First-principles data

Crystal; System; Functional; Remark; Result
low-density SiO₂ glass; reaction Si-O + H2 → Si-H + H-O of one molecule with one Si-O bond, at one 1.61 Å bond picked as typical, with the attacked Si bonded to 4 O, and the leaving O to 2 Si at an angle of 146° to the bond, with the molecule beside it, before it reacts; r2SCAN+rVV10; the glass is a bond-switching model; "atoms-in-molecules (AIM) charge on the Si undergoing attack 3.26 e; Bader charge q(O) of the leaving atom -1.63 e; net Bader charge on the reacting molecule's attacking H 0.00 e; Bader charge of the transferred hydrogen 0.00 e"
amorphous SiOCN with 11% H (modelled as Si40O40N18C10H14); reaction Si-N + H2S → Si-SH + H-N of one molecule with one Si-N bond, at one 1.72 Å bond picked for a low transition state, with the attacked Si bonded to 1 O and 3 N, and the leaving N to 1 H and 2 Si at angles of 116° and 116° to the bond, at the transition state; r2SCAN+rVV10; "the glass is a bond-switching model; the attacked bond doesn't fully break"; "atoms-in-molecules (AIM) charge on the Si undergoing attack 3.08 e; Bader charge q(N) of the leaving atom -1.81 e; Bader charge on the S atom of the molecule -0.58 e; Bader charge of the transferred hydrogen 0.50 e"
organosilicate glass (SiCOH) with one methyl group to three Si (modelled as Si30C10O55H30); reaction Si-CH3 + H2S → Si-SH + CH4 of one molecule with one Si-CH3 bond, at one 1.84 Å bond picked for a low product, with the attacked Si bonded to 3 O and 1 C, and the leaving C to 3 H and 1 Si at angles of 110°, 111° and 112° to the bond, at the transition state; r2SCAN+rVV10; the glass is a bond-switching model; "atoms-in-molecules (AIM) charge on the Si undergoing attack 3.15 e; Bader charge q(C) of the leaving atom -0.60 e; Bader charge on the S atom of the molecule -0.46 e; Bader charge of the transferred hydrogen 0.18 e"
Si-rich hydrogenated amorphous silicon nitride (a-SiN:H, 13 at.% H, Si₅₂N₅₆H₁₆ supercell); reaction Si-Si + H2 → Si-H + H-Si of one molecule with one Si-Si bond, at one 2.37 Å bond picked for a low product, with the attacked Si bonded to 3 N and 1 Si, and the leaving Si to 3 N and 1 Si at angles of 98°, 98° and 117° to the bond, with the molecule beside it, before it reacts; r2SCAN+rVV10; the glass is a bond-switching model; "atoms-in-molecules (AIM) charge on the Si undergoing attack 2.44 e; Bader charge q(Si) of the leaving atom 2.12 e; net Bader charge on the reacting molecule's attacking H -0.01 e; Bader charge of the transferred hydrogen -0.01 e"
MgSiO₃ (amorphous); reaction Si-O + H2 → Si-H + H-O of one molecule with one Si-O bond, at one 1.65 Å bond picked for a low transition state, with the attacked Si bonded to 4 O, and the leaving O to 1 Si and 2 Mg at angles of 93° and 113° to the bond, before the molecule comes; r2SCAN+rVV10; a learned potential made the glass; "atoms-in-molecules (AIM) charge on the Si undergoing attack 3.22 e; Bader charge q(O) of the leaving atom -1.64 e"